Simulation summary

At the r2SCAN+rVV10 level, PdBrCl in P21/c shows a palladium 4d occupation number per atom of 8.8, a normalized first moment of the occupied Pd 4d projected density of states about the VBM of -1.96 eV, a bromine 4p occupation number per atom of 5.2, a normalized first moment of the occupied Br 4p projected density of states about the VBM of -2.92 eV, a chlorine 3p occupation number per atom of 5.3 and a normalized first moment of the occupied Cl 3p projected density of states about the VBM of -3.26 eV. According to DFT (r2SCAN), monoclinic Ba4LuPt3O12 in C2/m has a barium 5p occupation number per atom of 5.9, a barium 5p band centre (filled states only, Fermi level at zero) of -11.52 eV, a lutetium 5d occupation number per atom of 1.4, a lutetium 5d band centre (filled states only, Fermi level at zero) of -3.29 eV, a lutetium 4f occupation number per atom of 14 and a lutetium 4f band centre (filled states only, Fermi level at zero) of -2.20 eV. According to DFT (r2SCAN), CuHg2InS4 in Pmn21 has a copper 3d occupation number per atom of 9.7, a copper 3d band centre (filled states only, Fermi level at zero) of -1.54 eV, a mercury 5d occupation number per atom of 10, a mercury 5d band centre (filled states only, Fermi level at zero) of -7.05 eV, an indium 5s occupation number per atom of 1.0 and an indium 5s band centre (filled states only, Fermi level at zero) of -7.25 eV. According to DFT (r2SCAN), TiRh4Ga3 in P4/mmm has a gallium 4p occupation number per atom of 2.2 and a gallium 4p band centre (filled states only, Fermi level at zero) of -4.61 eV. At the r2SCAN+rVV10 level, orthorhombic Cs5Au2OI in Immm shows an iodine 5p occupation number per atom of 5.7 and a normalized first moment of the occupied I 5p projected density of states about the VBM of -3.54 eV. At the r2SCAN+rVV10 level, monoclinic Tl3BSe3 in P21/m shows a thallium 6s occupation number per atom of 1.8, a normalized first moment of the occupied Tl 6s projected density of states about the VBM of -4.75 eV, a thallium 6p occupation number per atom of 1.0, a boron 2p occupation number per atom of 2.3, a selenium 4p occupation number per atom of 4.4 and a normalized first moment of the occupied Se 4p projected density of states about the VBM of -2.47 eV. At the DFT (r2SCAN) level, monoclinic LaRh2As2 in C2/m shows an arsenic 4s occupation number per atom of 1.6, an arsenic 4s band centre (filled states only, Fermi level at zero) of -11.88 eV, an arsenic 4p occupation number per atom of 3.4 and an arsenic 4p band centre (filled states only, Fermi level at zero) of -4.27 eV. At the DFT (r2SCAN) level, BaLa3Ru in Amm2 shows a barium 5p occupation number per atom of 5.9, a barium 5p band centre (filled states only, Fermi level at zero) of -14.35 eV, a lanthanum 5d occupation number per atom of 2.2, a lanthanum 5d band centre (filled states only, Fermi level at zero) of -1.43 eV, a lanthanum 4f occupation number per atom of 0.2 and a lanthanum 4f band centre (filled states only, Fermi level at zero) of -1.75 eV.